| Formula | Case | Method | Remark | Result |
|---|---|---|---|---|
| amorphous Ta2O5 with 4.7 OH groups/nm² | Al atom (in C2H6AlO; bonded to O and C, and to 2 O of the surface) of the adsorbed product of the step O-AlEt2* + H2O → O-AlEt(OH)* + C2H6 (earlier: AlEt3 monomer binds at O-H and loses Et as C2H6), coverage 0.79 per nm² | r2SCAN ΔSCF on r2SCAN+rVV10 geometries | not checked against measurements; one small patch, and a learned potential made the glass; the surface is metastable, as it has a lower form; the product may have lower forms | ΔBE(Al 2p3/2) relative to Al bound to 3 C in TEAl vapor -1.51 eV; initial-state part of the Al 2p3/2 shift (relative to Al bonded to 3 C in gaseous AlEt3) -0.66 eV; final-state (screening) part of the Al 2p3/2 shift (relative to Al bonded to 3 C in gaseous AlEt3) -0.85 eV |
| bare α-Al2O3(0001) | surface Al atom (bonded to 5 O; 0.7 Å below the adsorbate-free surface's top heavy atom) beside reacted SiCl2 (split into Si (on O) and 2 × Cl (on Al)), coverage 0.73 per nm² | HSE06 ΔSCF on r2SCAN+rVV10 geometries | its lab check passed, but had no case like this; other products may be lower | aluminum 2p3/2 core-electron binding energy shift (ΔCEBE) from the same level in the substrate 0.10 eV |
| AlN(0001), with three F for every four top Al atoms | surface Al atom (bonded to F and 3 N; 1.8 Å below the adsorbate-free surface's top heavy atom) beside reacted ZnEt2 (split into C2H5Zn (on F) and C2H5 (on Al)), coverage 1.00 per nm² | HSE06 ΔSCF on r2SCAN+rVV10 geometries | its lab check passed, but had no case like this; the slab has an unscreened polarization field; the slab's own field lowers the top's lines by roughly 0.55 eV against the substrate's; other products may be lower | aluminum 2p3/2 core-electron binding energy shift (ΔCEBE) from the same level in the substrate -0.01 eV |
| hydroxylated hexagonal La2O3(0001), with 10.0 OH per nm² | Al atom (in C3H8AlO2; bonded to 2 O, and to 2 O of the surface) of the adsorbed product of the step O-AlMe(OiPr)* + H2O → O-Al(OH)(OiPr)* + CH4 (earlier: AlMe2(OiPr) monomer binds at O-H and loses Me as CH4), coverage 0.83 per nm² | PBEsol ΔSCF on r2SCAN+rVV10 geometries | not checked against measurements; one of several forms of this termination; the surface is metastable, as it has a lower form; the product may have lower forms; a little less sure, as it converged slowly | ΔBE(Al 2p3/2) vs. Al bonded to O and 2 C in AlMe2(OiPr) gas -2.31 eV |
| clean Ta(110) | Al atom (in C5H12AlO; bonded to O and 2 C, and to 2 Ta of the surface) of reacted AlMe2(OiPr) (split into C5H12AlO (on Ta) and H (on Ta)), coverage 0.81 per nm² | RPBE ΔSCF on r2SCAN+rVV10 geometries | not checked against measurements; other products may be lower | core-level Al 2p3/2 binding-energy shift (relative to Al bonded to O and 2 C in gaseous AlMe2(OiPr), after adding the adsorbate-free surface's work function) -1.78 eV |
| hydroxylated wurtzite ZnO(10-10) with 3.0 terminal OH, 3.0 bridging OH and 3.0 H2O per nm² | Al atom (in C4H10AlO; bonded to O and C, and to 2 O of the surface) of the adsorbed product of the step O-H* + AlMe2(OiPr) → O-AlMe(OiPr)* + CH4, coverage 0.75 per nm² | HSE06 ΔSCF on r2SCAN+rVV10 geometries | not checked against measurements; the product may have lower forms | ΔBE(Al 2p3/2) vs. Al bonded to O and 2 C in AlMe2(OiPr) gas -1.19 eV |
| bare GaAs(110) | Al atom (bonded to 3 C, and to As of the surface) of intact adsorbed AlMe3, coverage 0.74 per nm² | HSE06 ΔSCF on r2SCAN+rVV10 geometries | not checked against measurements | Al 2p3/2 BE shift from Al bound to 3 C in gas-phase TMA -1.17 eV |
| β-Si3N4(0001) with 6.0 F and 6.0 NH per nm² | Al atom (bonded to 2 C and Cl, and to F of the surface) of intact adsorbed AlMe2Cl, coverage 0.67 per nm² | HSE06 ΔSCF on r2SCAN+rVV10 geometries | not checked against measurements | Al 2p3/2 core-level shift with respect to Al bound to 2 C and Cl in gaseous dimethylaluminum chloride -1.40 eV |